compound & space group & case & functional & remark & result \\
\hline
SrV3O8 & C2/m & (100) surface, 12.9 Å film & HSE06 & doubtful: it includes the strain energy of another functional's geometry & surface energy 1.04 J/m2 \\
Ag$_3$Au$_4$Bi & Pmma & - & r²SCAN & doubtful & density of states within about 0.4 eV of the Fermi level 0.264 states/eV per atom \\
In3Al3N5P & Cm & - & rVV10 & - & calculated gap between filled and empty levels 0.000 eV \\
Ru$_4$ScSn$_6$(100) slab & I-42m & 10.2-Å-thick slab & BEEF-vdW & - & work function 4.40 eV \\
Mo$_3$Rh$_5$ & Amm2 & Va$_{Rh}$[0] center (site 2 of 3), simulation box of 32 atoms & r²SCAN+rVV10 & - & density of states within about 0.4 eV of the Fermi level 0.788 states/eV per atom \\
BiO$_3$Sc & R-3 & Va$_{Bi}$[0] center, simulation box of 30 atoms & r²SCAN & - & mean outward shift of the defect site's first shell of neighbours 0.226 Å; largest shift of a host atom 0.556 Å \\
Bi$_2$S$_2$Se & Immm & - & HSE06 & - & calculated widest gap near the Fermi level 1.222 eV; calculated gap between filled and empty levels 1.222 eV \\
AgHgIS & Pmma & Br$_{I}$ center (6-fold site), 1-in-8 replacement & HSE06 & - & calculated widest gap near the Fermi level 2.289 eV; calculated gap between filled and empty levels 2.289 eV \\
Cd$_2$NO$_7$Sn$_4$Zn$_2$ & Cm & pair in the middle configuration & B3LYP & - & calculated widest gap near the Fermi level 1.626 eV; calculated gap between filled and empty levels 1.626 eV \\
BiHSrZn(11-20) slab & P3m1 & 13.5-Å-thick slab & BEEF-vdW & - & calculated band gap 1.17 eV \\
ReSeTe & - & S$_{Se}$ center (site 1 of 2) in a sheet, 1-in-12 replacement & SCAN+rVV10 & - & calculated widest gap near the Fermi level 1.203 eV; calculated gap between filled and empty levels 1.203 eV \\
As$_2$CaO$_8$Sn & C2/m & Va$_{Ca}$[0] center, simulation box of 48 atoms & r²SCAN & - & net spin moment of the cell 2 μB; largest spin moment on one atom 0.513 μB \\
Al$_2$Ta$_3$W$_3$ & R32 & - & PET-OMAD-S (machine-learned potential) & - & elastic constant C44 110.6 GPa; Poisson's ratio (Hill average) 0.305; longitudinal speed of sound in a polycrystal 4.705 km/s; transverse speed of sound in a polycrystal 2.493 km/s; elastic Debye temperature 328.7 K \\
Fe$_2$Si$_3$ & P-3m1 & Va$_{Si}$[0] center (11-fold site), simulation box of 30 atoms & PBEsol & - & density of states within about 0.4 eV of the Fermi level 0.730 states/eV per atom \\
Li$_2$MnO$_6$Te & C2 & Te$_{Li}$[0] center (6-fold site), 30-atom supercell, referenced to the pure elements & PBEsol & - & defect formation energy 6.06 eV \\
Ag$_2$In$_3$SnZr$_2$ & Fmmm & - & PBEsol & - & density of states within about 0.4 eV of the Fermi level 0.356 states/eV per atom; shear modulus (Hill average) 50.98 GPa; Young's modulus (Hill average) 131.1 GPa; highest zone-centre vibration of the computed cell 224.2 cm⁻¹; energy of mixing from ZrAgIn2 and ZrAgSn2 in the P4/mmm structure -16.47 meV/atom; Poisson's ratio (Hill average) 0.286 \\
Ti2WNi & P4/mmm & - & MACE-MPA-0 (machine-learned potential) & - & lowest optical phonon at the zone centre (negative if imaginary) 132.7 cm⁻¹ \\
C$_3$HfNb$_2$ & P-3m1 & - & r²SCAN & - & lattice constant a 3.207 Å; lattice constant c 7.838 Å \\
Ta$_5$W$_4$Zn(101) slab & P4/mmm & 9.5-Å-thick slab & r²SCAN & - & mean distance to the nearest neighbour 2.691 Å; distance between the film's outermost nuclei 8.479 Å; shortest distance between two atoms 2.554 Å \\
PrCd2 & P6/mmm & - & PBEsol & - & net moment 0.87 μB/atom \\
Co$_3$Cu & P-6m2 & - & HSE06 & doubtful: the cells may be in different spin or electronic states, so their differences needn't come from the stated change & density of states within about 0.4 eV of the Fermi level 0.304 states/eV per atom; spin polarisation near the Fermi level -27.60 %; largest spin moment on one atom 2.125 μB \\
Ba$_3$I$_2$Si(010) slab & Fddd & 6.9-Å-thick slab & r²SCAN+rVV10+SOC & doubtful: it includes the strain energy of another functional's geometry & surface energy 0.37 J/m2 \\
PSb$_2$Y$_3$ & I4/mmm & - & MACE-MPA-0 (machine-learned potential) & - & energy of formation -1.26 eV/atom \\
strontium arsenide & P-3m1 & - & PBEsol & - & volume 31.7 Å³/atom \\